[PET-OMat-S (machine-learned potential)] mercury thallium tin iodide HgTl₂SnI₄ in C2/m: energy of formation = -0.63 eV/atom
[BLYP] calcium aluminum germanide Ca₃Al₂Ge₄ in C2/m, (110) surface plane, film 11.5 angstroms in thickness (remark: doubtful: it includes the strain energy of another functional's geometry): surface energy = 0.56 J/m2